Computed values

Nb_4 adsorbed on pristine β-Si3N4(0001), adsorbed without reacting with the surface by r2SCAN+rVV10 (remark: this method missed its lab check; an atom lies within the surface; the surface is metastable, as it has a lower form) => relative energy of the upright or heaped isomer with respect to the flat-lying isomer -0.32 eV
SnS2 monolayer supported on a polar α-In2Se3-like In2Te3 monolayer, (2×2)/(√3×√3)R30° supercell, polar layer strained to match, polarization pointing away from SnS2 on its octahedral side by optB86b-vdW (remark: not checked against measurements; rough, as the gap is nearly or fully closed; sensitive to the choice of valence shells) => interlayer binding energy 16.26 meV/Å², distance from the top atomic plane of the lower layer to the bottom atomic plane of the upper layer 3.400 Å
Nb5B6 (Cmmm), averaged over orientations, single crystal with fully diffuse surfaces, with the a axis shorter than b by r2SCAN + SOC + a Boltzmann size-effect model (remark: not checked against measurements; its bulk resistivity comes from a calculation that missed its lab check) => thin-film resistivity at 295 K and 5 nm thickness 24.8 micro-ohm cm, thin-film resistivity at 295 K and 10 nm thickness 18.8 micro-ohm cm, thin-film resistivity at 295 K and 20 nm thickness 15.5 micro-ohm cm, thin-film resistivity at 295 K and 50 nm thickness 13.6 micro-ohm cm
amorphous In-Zn oxide (In:Zn = 1:5), Zn atom (bonded to 4 O; 3.49 Å from the defect) at interstitial H (charge -1; as H on metal; nearest metals Zn at 1.7 Å, Zn at 1.7 Å, Zn at 2.1 Å, Zn at 2.6 Å and In at 3.1 Å) by r2SCAN meta-GGA (remark: not checked against measurements; a learned potential made the glass; usually not the lowest form at this charge; without the cell's charged background, about 0.2 eV higher per unit of positive charge; with the core hole its sign may differ) => initial-state Zn 1s core-level binding energy shift relative to the Zn average in the defect-free film -0.11 eV, defect-induced initial-state shift in the Zn 1s binding energy of the same atom 0.00 eV
hydroxylated wurtzite ZnO(10-10) with 3.0 terminal OH, 3.0 bridging OH and 3.0 H2O per nm², Cl atom (in BCl2; bonded to B; accepting an H bond from O; one of 2 alike) of the adsorbed product of the step O-H* + BCl3 → O-BCl2* + HCl, at a coverage of 0.75/nm² by HSE06 ΔSCF on r2SCAN+rVV10 geometries (remark: its lab check passed, but had no case like this; the product may have lower forms) => Cl 2p3/2 BE (vs. E_vac of the adsorbate-free surface, one-point calibration to experiment) 203.75 eV
an extra Bi atom in amorphous La2O3, charge 0, mean over cells' lowest sites by r2SCAN+rVV10 on r2SCAN geometries (remark: not checked against measurements; a learned potential made the glass; the glass settled further in some cells) => dissolution energy relative to bulk Bi 0.33 eV, solution energy referenced to the isolated Bi atom -2.21 eV
HfSiO4 (I41/amd), Sc on Hf's site, charge +1, spin 1, about C1 symmetry, nucleus: O with 1 Si at 1.71 Å, 1 Sc at 2.29 Å and 1 Hf at 2.40 Å, with the most spin by r2SCAN on HSE06 geometries (remark: a lower, rearranged state exists) => ¹⁷O quadrupole coupling constant -8.31 MHz, net spin within the atom's Voronoi cell 0.571 electrons
theta-aluminum oxide (C2/m), Hf_i defect, lowest-energy state along the hop path by HSE06 hybrid DFT (remark: depends on the cell's size; a rival form or path lies close; not checked against measurements) => lowest eigenvalue of the elastic dipole tensor in charge state +2, with the Fermi level at the VBM (positive for lattice expansion) 25.7 eV, elastic dipole tensor, middle principal component, q = +2, E_F at VBM, positive if the defect expands the lattice 34.6 eV, P_max(q = +2, E_F = E_VBM), largest eigenvalue of the elastic dipole tensor (positive = expansion) 47.4 eV
SiH3CH3(ads) → SiH2CH3(ads) + H(ads) on Si-terminated Mo3Si(110), CH3-precovered at 7.4 nm⁻², 1.35 nm² surface supercell by r2SCAN+rVV10//rev-vdW-DF2 (remark: the same calculation in rev-vdW-DF2 missed its lab check on clean surfaces' barriers; the layer rearranges into a lower form than its reference; the layer has a lower arrangement that the search missed; the layer rearranges into a higher form than its reference, and a lower one may exist) => activation barrier for the back reaction starting from separately adsorbed products 0.69 eV
amorphous ternary oxide containing gallium and zinc in a mole ratio of 2 to 1, O atom (bonded to 1 Ga and 2 Zn; 3.95 Å from the defect) at interstitial H (charge +1; as a hydroxyl; nearest metals Ga at 2.3 Å, Zn at 2.6 Å, Zn at 2.6 Å, Ga at 3.1 Å and Zn at 3.1 Å) by LAK on r2SCAN geometries (remark: such values missed their lab check; a learned potential made the glass) => ¹⁷O quadrupole coupling constant (C_Q) 5.72 MHz
a 3-atom Re cluster on α-cristobalite SiO2(101) with 2.4 OSiMe3 and 2.4 OH per nm², unreacted with the surface by r2SCAN+rVV10 (remark: this method missed its lab check; may include a change of the surface itself; an atom lies within the surface; rests on an intact structure that is metastable against reacting with the surface) => relative energy of the upright or heaped isomer with respect to the flat-lying isomer 0.04 eV
PH* + * → H* + P* on Al-terminated NiAl(100), with * a surface site by optB88-vdW//rev-vdW-DF2 (remark: not checked against measurements) => Δ_rE for separately adsorbed species -0.68 eV
unmodified platinum (111), ordered monolayer of the carboxylic acid C3H6O2 (R-COOH → RCOO* + ½ H2, R = ethyl), coverage 5 molecules nm⁻², 1 per surface cell by BEEF-vdW on rev-vdW-DF2 geometries (remark: this kind of calculation missed its lab check; such changes were mostly too negative) => overlayer-induced change in work function ΔW -1.98 eV
antiferrodistortive STO, Re_Ti defect, charge +2, spin 1/2, about C1 symmetry, nucleus: O with 1 Re at 1.91 Å, 1 Ti at 2.09 Å and 2 Sr at 2.73 Å, 1.91 Å from the atom with the most spin, mean of 2 alike by HSE06 hybrid DFT (remark: some of the distortion may be the host's own) => ¹⁷O HFC principal value A_ii (lowest in magnitude) 8.70 MHz, ¹⁷O principal hyperfine coupling constant (middle by magnitude) 9.77 MHz, ¹⁷O HFC principal value A_ii (greatest in magnitude) -31.3 MHz, core-polarization contribution to the ¹⁷O isotropic hyperfine coupling constant 9.62 MHz
Ru(0001) slab with an ordered (2×2) overlayer of O adatoms in threefold hcp positions (¼ monolayer), C atom (bonded to 2 H, N and C; one of 2 alike) of intact adsorbed SiH3(NEt2), at a coverage of 0.99/nm² by r2SCAN+rVV10 (remark: at best metastable, as a reacted form is lower) => minimum bond distance r_min(C–H) 1.09 Å, d_max(C–H) 1.10 Å, bond distance R(C–N) 1.46 Å, C–C bond length 1.52 Å, vertical position with respect to the top non-H surface atom prior to adsorption 3.1 Å
gaseous FeCpCl(CO)2, name: dicarbonylchloro(cyclopentadienyl)iron by G0W0@ωB97X-D3(BJ)//ωB97X-D3(BJ) (remark: not checked against measurements) => binding energy of the occupied level numbered 7 from the HOMO, degenerate sets counted once 10.4 eV, binding energy of the occupied level numbered 8 from the HOMO, degenerate sets counted once 10.5 eV, binding energy of the occupied level numbered 9 from the HOMO, degenerate sets counted once 13.9 eV, binding energy of the occupied level numbered 10 from the HOMO, degenerate sets counted once 14.0 eV, binding energy of the occupied level numbered 11 from the HOMO, degenerate sets counted once 14.7 eV, binding energy of the occupied level numbered 12 from the HOMO, degenerate sets counted once 15.2 eV
sulfur grain-boundary diffusion along the CSL Σ5 (210)[001] symmetric tilt boundary in face-centred cubic rhodium by RPBE (remark: the same calculation in r2SCAN missed its lab check) => energy of substitutional S relative to the lowest-energy S configuration there 0.11 eV, energy of the S–vacancy complex on Rh sites above the most stable S configuration there 0.80 eV, relative stability of the S interstitial/interstitialcy (energy above the lowest-energy S state there) 0.00 eV
otherwise H-covered 3C-SiC(001)-2×1, reaction H(g) + NH2* → NH* + H2(g) (abstraction by a radical) at a surface Si atom, with an H-terminated Si neighbour, 1.52 nm² supercell by HSE06-D3(BJ)//r2SCAN+rVV10 (remark: not checked against measurements) => energy of reaction between isolated reactants and isolated products 0.09 eV, pre-desorption reaction energy, from separated reactants to adsorbed products 0.01 eV, product desorption energy 0.08 eV
Ru2Al3 (I4/mmm), free-standing (101) nanofilm (thickness 1.86 nm), 31-layer slab, Al-terminated on both sides, outermost Al–Al interlayer spacing 0.58 Å before relaxation by RPBE on rescaled r2SCAN geometries => Fermi-level DOS per atom 0.371 states/(eV atom)
amorphous In-Ga-Zn oxide (In:Ga:Zn = 1:4:1), O atom (bonded to 2 In and 2 Ga; to 1 In and 2 Ga without the defect; 2.80 Å from the defect) at an O vacancy holding one H (charge +1; as H on metal; the missing O was bonded to 1 In and 2 Ga; nearest metals Ga at 2.1 Å, In at 2.5 Å, Ga at 2.6 Å, Ga at 3.2 Å and Ga at 3.4 Å) by HSE06 on r2SCAN geometries (remark: such values missed their lab check; a learned potential made the glass) => ¹⁷O quadrupole coupling constant (C_Q) 2.37 MHz
aqueous conversion of [Mn(C2H7NO)(OH)(H2O)3]⁺ (octahedral, sextet, ligand bound by 1 alcohol OH and 1 amine N, protonated at coordinated alcohol O) to [Mn(C2H7NO)(OH)(H2O)4]⁺ (octahedral, sextet, ligand bound by 1 amine N, protonated at alcohol O), balanced by liquid water; ligand, in any protonation state: ethanolamine by ωB97M-V/SMD//B3LYP-D4 with 12 explicit outer waters and a learned potential's vibrations (remark: not checked against measurements; unsure by about 10 kJ/mol) => ΔG°(25 °C) 9.0 kJ mol⁻¹
amorphous In-Ga-Zn oxide (In:Ga:Zn = 1:1:4), Ga atom (bonded to 4 O at 1.82 to 1.91 Å), defect-free, quenched sample 6 by r2SCAN with semicore states (remark: such values missed their lab check; a learned potential made the glass) => C_Q (e²qQ/h) of ⁷¹Ga 15.9 MHz
Mo (molybdenum) (Im-3m), randomly distributed substitutional Ru on Mo sites, concentration of 6.0 per 100 host sites by DFT (PBEsol) => Fermi-level DOS per atom 0.77 states/(eV atom)
Ga-doped monoclinic ZrO2 (P21/c) with Ga on 12.5% of cation sites and charge-compensating vacancies on 3.12% of O sites, coherent with the (111) plane of the polar phase at +2% biaxial strain, in its own most stable orientation, one SQS supercell (Zr28Ga4O62) by HSE06 on r2SCAN+rVV10 geometries (remark: not checked against measurements; the polar phase is strongly distorted) => offset of the highest occupied level from that of the polar Pca2_1 film, aligned at the anions -0.05 eV, conduction-band-minimum shift from the polar Pca21 film's value, anion-aligned 0.07 eV
amorphous In-Zn oxide (In:Zn = 2:1), O atom (bonded to 1 In and 3 Zn; 3.48 Å from the defect) at an O vacancy (charge 0; the missing O was bonded to 1 In and 2 Zn; nearest metals Zn at 1.7 Å, In at 1.8 Å, Zn at 2.4 Å, In at 3.5 Å and In at 3.5 Å) by HSE06 on r2SCAN geometries (remark: such values missed their lab check; a learned potential made the glass; includes a lasting rearrangement of the glass) => ¹⁷O quadrupole coupling constant (C_Q) -3.79 MHz
transition state of the gas-phase protolysis InCp + PH3 → In(PH2) + CpH, reaction path with 2S+1 = 1 by ωB97X-D3(BJ) => r_H–C (forming bond) 1.42 Å, H–C Mayer bond order (forming bond) 0.42
amorphous ternary oxide containing indium and zinc in a mole ratio of 5 to 1, O atom (neighbours In at 2.04 Å (which has 5 O), In at 2.08 Å (5 O), In at 2.20 Å (6 O)), non-defective cell, melt-quench realization 5, spectrum broadened by 1 eV, photon energies calibrated using the experimental ZnO peak by r2SCAN with half a core hole (remark: not checked against measurements; a learned potential made the glass) => O K-edge XAS peak cross-section (1st of 5 peaks) 0.86 Mb, absolute height of the 2nd of 5 peaks in the oxygen K-edge absorption spectrum 0.83 Mb, O K-edge absorption cross section at the 3rd of 5 peaks 0.89 Mb, peak absorption cross section σ_peak at the oxygen K edge (4th peak out of 5) 0.54 Mb, peak absorption cross section σ_peak at the oxygen K edge (5th peak out of 5) 0.44 Mb
a-In–Ga–Zn–O with cation ratio In:Ga:Zn = 2:1:3, Zn atom (neighbours O at 1.81, 1.86 and 2.01 Å; nearest metal In at 2.82 Å; 2.73 Å from the defect) at an O vacancy (charge +2; the missing O was bonded to 1 Ga and 2 Zn; nearest metals Zn at 2.0 Å, Ga at 2.4 Å, Zn at 2.7 Å, Zn at 2.8 Å and Ga at 3.3 Å) by r2SCAN ΔSCF (remark: not checked against measurements; a learned potential made the glass; includes a lasting rearrangement of the glass; without the cell's charged background, about 0.2 eV higher per unit of positive charge) => Zn 2p core-level binding energy shift relative to the Zn average in the defect-free film 0.49 eV
an O vacancy near the interface of SiO2 on Si(001) (model 3), 2.0 Å into the amorphous SiO2 from interface 1, total charge +1, reaction: among the atoms of Si-H-Si, a step that breaks Si-H and forms Si-Si and O-H by r2SCAN meta-GGA (remark: one path at one site in one model; a more direct path may be much lower; the products have a lower arrangement; only H's modes are counted; not checked against measurements) => zero-point energy contribution to the forward reaction barrier for hydrogen (¹H) -0.072 eV, zero-point energy contribution to the forward reaction barrier for deuterium -0.051 eV, ΔZPE of the reverse barrier with hydrogen -0.169 eV, change in reverse barrier height due to zero-point energy, D case -0.119 eV, ZPE correction to the reaction energy (H) 0.097 eV, zero-point energy contribution to ΔE of reaction, with deuterium 0.068 eV
a-In–Ga–Zn–O with cation ratio In:Ga:Zn = 3:2:1, O atom (bonded to 1 In and 2 Ga; 2.49 Å from the defect) at an O vacancy holding two H (charge 0; as two H on metals; the missing O was bonded to 1 In, 1 Ga and 1 Zn; nearest metals Ga at 1.8 Å, Zn at 1.9 Å, In at 2.2 Å, Ga at 3.2 Å and Ga at 3.5 Å) by r2SCAN meta-GGA (remark: not checked against measurements; a learned potential made the glass; with the core hole its sign may differ) => initial-state O 1s core-level binding energy shift relative to the O average in the defect-free film 0.17 eV, defect-induced initial-state shift in the O 1s binding energy of the same atom -0.12 eV
amorphous ternary oxide containing indium and zinc in a mole ratio of 1 to 2, O atom (bonded to 1 In and 3 Zn; 2.79 Å from the defect) at an O vacancy (charge +2; the missing O was bonded to 1 In and 3 Zn; nearest metals Zn at 1.6 Å, Zn at 2.2 Å, Zn at 2.2 Å, In at 3.2 Å and In at 3.3 Å) by r2SCAN meta-GGA (remark: such values missed their lab check; a learned potential made the glass; includes a lasting rearrangement of the glass) => ¹⁷O quadrupole coupling constant (C_Q) -2.43 MHz, quadrupolar asymmetry 0.46
gas-phase homolytic dissociation of LaCl3(thf) into LaCl2(thf) and an Cl atom, thf: tetrahydrofuran by B2GP-PLYP-D3(BJ)//ωB97X-D3(BJ) (remark: not checked against measurements) => bond cleavage energy at 0 K 5.65 eV